First-principles data

## wurtzite GaN with Li on 4.17% of the cation sites and Zr on 8.33% of the cation sites, stress-free, one quasi-random Ga42Zr4Li2N48 cell, lowest unconstrained path found for polarization reversal in 48 formula units
HSE06 on r²SCAN+rVV10 geometries results
calculated band gap (at the transition state): 2.8 eV

## monoclinic P21/c Hf0.5Zr0.5O2 with 12.5% cation-site Y doping and 3.12% of O sites vacant for charge compensation, lattice-matched to the polar phase's (001) plane under -2% biaxial strain, own minimum-energy orientation, cation disorder from a single Hf14Zr14Y4O62 SQS
r²SCAN+rVV10 results
remark: not checked against measurements
shortest pseudocubic lattice parameter: 4.977 Å
intermediate axis length of the pseudocubic unit cell: 5.150 Å
largest pseudocubic lattice parameter: 5.395 Å

## splitting of chemisorbed CF2CCHC(CF2)OH into adsorbed CF2CCHC(CF2)O and a hydrogen adatom on Al-terminated θ-CuAl2(001)
r²SCAN+rVV10//rev-vdW-DF2 results
remark: the same calculation in rev-vdW-DF2 missed its lab check
forward barrier Ea,fwd, referenced to the adsorbed reactant: 0.83 eV
apparent activation barrier, referenced to the gas-phase reactant: -2.57 eV

## iridium in #225, unsupported (111) film with a thickness of 1.78 nm, made, 8 layers of atoms, upper face decorated with ordered nitrogen adatoms (7.8 nm⁻²), J ∥ [10-1], T = 300 K
RPBE on rescaled r²SCAN geometries results
remark: not checked against measurements
ballistic conductance divided by width (Gb/W): 33.4 G₀/nm
specific ballistic conductance Gb/A: 1.44 ×10¹⁵ S/m²
per-area ballistic conductance ratio (G/A)/(G/A)_bulk: 0.723
conductivity relative to bulk at the same constant relaxation time: 0.507
G_bal/G_bal,clean along the same crystal direction: 0.852

## Ru(0001)-(2×2) with 0.25 ML of O in hcp sites, C atom (in C14H17Ru; bonded to 2 H and 2 C; one of 2 alike) of the adsorbed product of the step Ru(EtCp)2 → C14H17Ru* + H* (Ru(EtCp)2 dissociates at a C-H bond of an ethyl's CH3), surface coverage 0.99 nm⁻²
r²SCAN ΔSCF on r²SCAN+rVV10 geometries results
remark: its lab check passed, but had no case like this; the product may have lower forms
C 1s binding energy (referenced to the Fermi level, calibrated to one measured line): 284.75 eV

## wurtzite ZnO with Li on 4.17% of the cation sites and B on 4.17% of the cation sites, stress-free, one quasi-random Zn44Li2B2O48 cell
PBEsol results
remark: not checked against measurements
longitudinal wave velocity along the c axis at constant electric displacement: 6.39 km s⁻¹

## a 4-atom Bi cluster on bare AlN(10-10), lowest form found, unreacted with the surface
rev-vdW-DF2 results
remark: the same calculation in r2SCAN+rVV10 missed its lab check
−E_form per atom of the adsorbed cluster, relative to isolated adatoms (positive = stable): 0.89 eV
detachment energy of one atom to an isolated adatom: 1.49 eV
energy released per atom on forming the adsorbed cluster from free gas-phase atoms (positive if exothermic): 3.08 eV
fragmentation energy into adsorbed clusters of 2 and 2 atoms: 0.68 eV

## monoclinic hafnia, Co_Hf, charge -1, spin 2, about C1 symmetry, nucleus: Co with 5 O at 1.92 to 2.26 Å, part of the defect and with the most spin
HSE06 results
remark: not checked against measurements; the sign means little, as η is near 1
e²Qq/h (⁵⁹Co): 184 MHz
asymmetry parameter of the electric-field-gradient (EFG) tensor: 0.97

## corundum (aluminum oxide), v_O-C_Al complex, lowest-energy configuration for each charge state
HSE06 results
remark: not checked against measurements
lowest principal value of the defect elastic dipole, q = +1, Fermi energy at the valence-band maximum (expansion positive): -6.2 eV
middle eigenvalue of the elastic dipole tensor, charge state +1, EF at the valence band maximum (positive for lattice expansion): -3.1 eV
most positive principal value of the elastic dipole tensor for charge state +1, Fermi level pinned at the VBM (positive for an expansive defect): 14.5 eV

## α-cristobalite SiO2(101) with 4.9 Q³ silanols/nm², Hf atom (in C10H12HfLaO3; bonded to 3 O, and to 2 O of the surface) of the adsorbed product of the step Hf-O-H* + LaCp3 → Hf-O-La(C5H5)2* + CpH (earlier: HfCl4 binds at O-H and loses Cl as HCl, then H2O replaces the grafted group's Cl with OH, releasing HCl (three times)), surface coverage 0.61 nm⁻²
r²SCAN ΔSCF on r²SCAN+rVV10 geometries results
remark: not checked against measurements; the product may have lower forms; less sure for a transition metal in a compound
Hf 4f7/2 initial-state shift vs. Hf bound to 4 Cl in HfCl4(g): -1.34 eV

## Ca-doped, O-deficient tetragonal Hf0.5Zr0.5O2 (P42/nmc) with Ca on 3.12% of cation sites and compensating vacancies on 1.56% of O sites, lattice-matched to the polar phase's (111) plane under -2% biaxial strain, own minimum-energy orientation, cation disorder from a single Zr16Hf15CaO63 SQS
r²SCAN+rVV10 results
remark: the tetragonal cell is distorted, and is tetragonal only on average
effective coordination number of Ca: 6.5
mean bond length at Ca sites: 2.314 Å
effective coordination number of Hf: 6.6
mean bond length at Hf sites: 2.123 Å
effective coordination number of Zr: 6.7
mean bond length at Zr sites: 2.147 Å

## interstitial N2 in a-InGaZnO with In:Ga:Zn = 5:1:3, Fermi level at the bottom of the conduction band, with N2 gas as the reference state
HSE06 results
remark: a learned potential made the glass; not checked against measurements; without dispersion
standard deviation of the formation energy across sites adjacent to voids in charge state 0: 0.56 eV

## amorphous InGaZnO4 with 6.9 OH per nm², reaction O-[C3H9Si]* + HfCl4 → O-HfCl3* + [C3H9Si]Cl at a full inhibitor layer of (dimethylamino)trimethylsilane (bound by SiMe3(NMe2) + H* → SiC3H9* + C2H7N; 3.4 per nm²), 1.16 nm² cell
r²SCAN+rVV10 results
remark: one patch of a glass that a learned potential made; the slab has a lower form
transition-state Si–Cl distance (reacting atoms): 2.20 Å
transition-state Hf–O distance (reacting atoms): 2.03 Å
transition-state Si–O distance (reacting atoms): 2.33 Å
transition-state Hf–Cl distance (reacting atoms): 2.63 Å

## amorphous InGaZnO_x (In/Ga/Zn molar ratio 4/1/1), O atom (bonded to 3 In and 1 Zn; 3.02 Å from the defect) at an O vacancy holding one H (charge +1; as H on metal; the missing O was bonded to 3 In and 1 Ga; nearest metals In at 2.2 Å, In at 2.3 Å, Zn at 2.8 Å, In at 2.8 Å and Ga at 3.3 Å)
r2SCAN results
remark: such values missed their lab check; a learned potential made the glass
oxygen-17 quadrupolar coupling C_Q: 2.98 MHz
EFG tensor asymmetry: 0.25

## reaction TiCpCl3(g) + 3 Al(CH3)3(g) → TiAl(s) + AlCp(g) + AlCl3(g) + 9/4 C2H4(g) + 9/2 CH4(g)
ωB97M-V with measured sublimation enthalpies and rev-vdW-DF2's formation energy of the solid results
remark: this method missed its lab check
ΔH_298K for the reaction: 0.45 eV

## 3C-silicon carbide in #216, Y_Si, q = -1
PBEsol (partly with r²SCAN force constants) + T-matrix results
remark: not checked against measurements; the defect's scattering is probably a little low; a weak resonance can come from the cell's size; from a small supercell, whose images affect the defect strongly
phonon frequency at the scattering resonance: 4.0 THz

## an antiparallel bilayer of SnSe2 on ZrSe2 in AbC CbA stacking, sites lettered from the bottom, anions in capitals, strained to a common lattice
optB86b-vdW results
remark: not checked against measurements; sensitive to the choice of valence shells
ΔE vs. AbC AcB stacking: 82.87 meV per unit cell
interlayer separation measured between the facing planes of atoms: 3.620 Å

## Ta2Cl10(s) → Ta2Cl10(g), molecular crystal, space group C2/m, Z = 3 in the primitive cell
rev-vdW-DF2 results
remark: this method missed its lab check on differences between like compounds; probably too high, as the crystal has no thermal expansion or disorder
ΔS_sub(298 K, 1 bar): 207 J/(mol K)

## silicon-I, N_i-Bi_Si complex, charge +1, Cs symmetry, local vibrational mode: the highest of 3
r2SCAN results
wave number within the harmonic approximation: 950 cm^-1
harmonic wavenumber for a supercell of 64 lattice sites with single-k-point sampling: 964 cm^-1
harmonic wavenumber after ¹⁴N → ¹⁵N isotopic substitution at the defect N atom: 925 cm^-1

## HfO2 with the monoclinic P21/c structure and 12.5% cationic substitution by Sn, zero pressure, one Hf28Sn4O64 SQS
LDA results
remark: not checked against measurements
average ion-clamped dielectric constant ε∞: 4.98

## initially unpassivated TiN(100) with hydrogen adsorbed to an areal density of 5.6 atoms/nm², in-plane supercell area: 0.71 nm2
RPBE//r²SCAN+rVV10 results
remark: a rebuilt layer, which a real surface needn't reach
electron work function: 3.22 eV
ΔWF vs. unmodified surface: 0.58 eV

## the gas-phase dissociation Ta(OEt)2 → Ta(OEt) + OEt
PBE0-D3(BJ)//ωB97X-D3(BJ) results
remark: not checked against measurements; a ground state's spin is unsure; a structure keeps a stray imaginary mode
bond dissociation energy at 0 K: 5.22 eV

## aqueous half-reaction [Ir(OH)6]²⁻ + e⁻ ⇌ [Ir(OH)6]³⁻
ωB97M-V/SMD//B3LYP-D4 with 12 explicit outer waters results
remark: the method's mean absolute error on like measurements is 0.19 V
standard reduction potential vs. SHE: -0.16 V

## gaseous PdF2, name: palladium difluoride
ωB97M-V//ωB97X-D3(BJ) results
remark: a ground state's spin is unsure
energy change of the cation on relaxation from the neutral geometry: -0.22 eV
ΔE_relax (anion, neutral geometry → anion geometry): -0.33 eV

## elementary step SiH3OCH(CH2N(CH3)2)(CH3)* → SiH2OCH(CH2N(CH3)2)(CH3)* + H* on the (111) surface of copper
harmonic transition-state theory on RPBE//rev-vdW-DF2 results
remark: it probably has a faster way to split; DFT didn't follow the whole path
log₁₀(k_−1/s⁻¹), reverse step, per site with θ = 1 for each reacting adsorbate, T = 300 °C: 9.1
log10 of the reactive sticking probability at 300 °C: -12.8

## Al3Ni in #62, migration of a lattice Al atom into a neighboring V_Al site, 2.78 Å hop from Al Wyckoff site 4c to Al Wyckoff site 8d, fractional displacement (0.16, 0.19, 0.45)
RPBE + a wind-force scattering model results
remark: the same calculation in r2SCAN missed its lab check; its sign is often wrong in transition metals
electron-wind coefficient K = Z*_wind ρ for current along the jump (negative for a push along the electron flow): -134 μΩ·cm

## L12 NbRu3 in Pm-3m
RPBE results
remark: not checked against measurements
ρλ at constant λ: 4.96 ×10⁻¹⁶ Ω m²

## amorphous InGaZnO_x (In/Ga/Zn molar ratio 2/1/1), O atom (neighbours In at 2.15 Å (which has 5 O), In at 2.23 Å (5 O), In at 2.27 Å (6 O), In at 2.27 Å (6 O)), defect-free quenched configuration #7
HSE06 ΔSCF on r²SCAN geometries results
remark: not checked against measurements; a learned potential made the glass
O 1s XPS binding energy shift vs. the mean over O atoms in the defect-free film: -0.23 eV

## CaPtGa in #62, after r2SCAN structural relaxation, unit cell with b < a < c
HSE06 results
G/A (ballistic) across (111): 0.575 ×10¹⁵ S/m²

## gas-phase dissociative ionization e⁻ + Al(MeCp) → Al⁺ + MeCp + 2 e⁻
PBE0-D3(BJ)//ωB97X-D3(BJ) results
remark: not checked against measurements
thermochemical onset at 0 K: 9.96 eV

## Ti-substituted Pca2₁ Hf0.5Zr0.5O2, 6.25% of cation sites, (111) growth plane, +1% biaxial strain, disorder represented by a single quasi-random Hf15Zr15Ti2O64 supercell
r²SCAN+rVV10 results
ρ: 7.974 g cm⁻³
effective polar phonon frequency ω_eff: 287 cm^-1

## zinc blende gallium antimonide, P_Ga, uncharged defects, concentration 1×10^20 cm^-3
r²SCAN + T-matrix and Boltzmann transport results
remark: this method missed its lab check; rough, as its electronic state depends on the k-points
suppression of the phonon thermal conductivity at 300 K: 67 %
increase in inverse thermal conductivity at 300 K: 56 m K/kW